DFT results

[DFT-PBEsol] Co4SiGe in Pmc21: volume = 10.7 Å³ per atom
[DFT-r2SCAN] AlAuCuGa in F-43m, no. 216, lattice parameters set to NiCuGaAl values: mean distance to the nearest neighbour = 2.520 Å, mean distance from the Au site to its 8 nearest neighbours = 2.520 Å
[PBEsol+DMFT] Li2MoNa2O4 in C2/m, no. 12: largest lasting moment of a d shell in the paramagnet = 1.788 μB, largest instantaneous moment of a d shell = 2.146 μB
[DFT-PBEsol] RbIn2TiCl6 in R3, -1.5% biaxial strain in the (0001) plane: density of states within about 0.2 eV of the Fermi level = 0.655 states/eV per atom, spin polarisation near the Fermi level = 100 %, largest spin moment on one atom = 0.874 μB, energy relative to the unstrained cell = 0.933 meV/atom, mean in-plane stress, positive in tension = -0.336 GPa
[DFT-PBEsol] Ag2BaSe2SiTe2 in Fmm2, no. 42, uniaxially strained by +3% along [001], zero transverse strain: calculated smallest direct gap = 0.515 eV
[SOGGA] YSi2 in P6/mmm, +3.38% shear strain between [1-100] and [11-20]: density of states within about 0.2 eV of the Fermi level = 0.572 states/eV per atom, mean Fermi velocity = 6.813 10⁵ m/s
[DFT-r2SCAN] O6SnV2 in C2/c, no. 15: density = 5.159 g/cm³, mean distance to the nearest neighbour = 1.774 Å, lattice constant a = 16.24 Å, lattice constant b = 4.621 Å, lattice constant c = 5.441 Å, β of the conventional cell = 93.06 °
[MS1] CsRbTeSe in P3m1: volume = 48.4 Å³ per atom
[DFT-HSE06] Cd4OS3 in Pmn21, no. 31, uniaxial strain ∥ [100]: +1.5%: calculated smallest direct gap = 1.823 eV, energy relative to the unstrained cell = 1.072 meV/atom, uniaxial stress, positive in tension = 0.816 GPa
[MACE-MPA-0 (machine-learned potential)] GeNi7 in Pmm2, no. 25: formation energy = -0.11 eV per atom
[DFT-HSE06] CoLaPtSi2 in P4/nmm, no. 129: calculated band gap = 0.00 eV
[DFT-r2SCAN] InGaSb2 in P4/mmm: volume = 26.1 Å³ per atom
[r2SCAN+D3(BJ)] S5SeTiZr2 in Cm, no. 8: shortest distance from S to its first shell of neighbours = 2.423 Å, longest distance from S to its first shell of neighbours = 2.573 Å
[DFT-PBEsol] Ge11Sn in C222, no. 21, -1% (010) biaxial strain: density of states within about 0.4 eV of the Fermi level = 0.049 states/eV per atom, energy relative to the unstrained cell = 1.823 meV/atom, mean in-plane stress, positive in tension = -1.198 GPa
[DFT-HSE06] Y4AsP2Sb in P2/m: calculated band gap = 0.00 eV
[HISS] La6Co2Pt in P-31m: volume = 33.9 Å³ per atom
[DFT-r2SCAN] BaSnZrTiO6 in P4mm, -0.75% biaxial strain in the (001) plane: hole mass (harmonic mean over directions) = 0.704 m_e, energy relative to the unstrained cell = 0.791 meV/atom, mean in-plane stress, positive in tension = -1.220 GPa
[mTASK] CoTa2 in I4/mcm, no. 140, uniaxial strain ∥ [110]: +1.5% (remark: doubtful: the average over energy may be far from the value at the Fermi level itself, and can even change the other way): density of states within about 0.2 eV of the Fermi level = 0.784 states/eV per atom
[DFT-PBEsol] FeO6RuSr in P-31c, no. 163 (remark: doubtful): shear modulus (Hill average) = 44.58 GPa, Young's modulus (Hill average) = 117.4 GPa, highest zone-centre vibration of the computed cell = 658.8 cm⁻¹, largest spin moment on one atom = 1.718 μB, Poisson's ratio (Hill average) = 0.317, longitudinal speed of sound in a polycrystal = 5.814 km/s
[DFT (LDA)] Ge3Si in P21/m, no. 11, +2% (001) biaxial strain: volume = 21.8 Å³ per atom
[GFN1-xTB (tight binding)] Ga5Al3P8 in Amm2, -3% uniaxial strain along [001]: energy relative to the unstrained cell = 4.096 meV/atom, uniaxial stress, positive in tension = -1.936 GPa
[PET-MAD-S 1.6 (machine-learned potential)] Y2Ir6B in Fm-3m, -1% biaxial strain in the (001) plane: volume = 15.3 Å³ per atom
[DFT (LDA)] Mo2RhS2Se4 in P3m1, no. 156 (remark: doubtful: it includes the strain energy of another functional's geometry): formation energy = -0.48 eV per atom
[LC-ωPBE] HNaO in P4/nmm, no. 129: onset of strong absorption (10 per μm) = 11.04 eV, reflectance at 589 nm = 2.148 %, refractive index at 589 nm = 1.343, extinction coefficient at 589 nm = 0.000, refractive index at 193 nm = 1.383, extinction coefficient at 193 nm = 0.000 [expt.: HNaO (orthorhombic, Cmcm): refractive index = 1.457 (at 589 nm, least principal value)]
[DFT-HSE06] Cr2NPtW in P4/mmm, no. 123: net magnetic moment = 0.00 μB per atom
[DFT-HSE06] LiRhSe2 in P-3m1, at 4 GPa: lattice constant a = 3.695 Å, lattice constant c = 5.685 Å, density = 6.614 g/cm³, mean distance to the nearest neighbour = 2.524 Å, shortest distance from Se to its first shell of neighbours = 2.481 Å, longest distance from Se to its first shell of neighbours = 2.653 Å
[LDA+U] NdCuIn3 in I4mm: volume = 21.8 Å³ per atom
[DFT-r2SCAN] Cu3Ni2Pd4Sn3 in P3m1, no. 156: density of states within about 0.4 eV of the Fermi level = 0.462 states/eV per atom
[PBEsol+DMFT] MoSe3 in P6322, no. 182 (remark: doubtful: the cell's symmetry or starting geometry may have kept it from a lower structure): mass enhancement of the quasiparticles = 1.075
[DFT-r2SCAN] Nb3P4Ti in Pmm2, no. 25: formation energy = -0.87 eV per atom
[OFR2] CrTi2HfN4 in R3m, at 6 GPa: net magnetic moment = 0.26 μB per atom
[DFT-PBEsol] Ge2NiSi2Ta3 in Pmm2, no. 25: volume = 15.3 Å³ per atom